{"formula": "Hf6WSi", "sg": "Pm-3", "xc": "HSEsol", "density of states within about 0.2 eV of the Fermi level [states/eV per atom]": 1.163}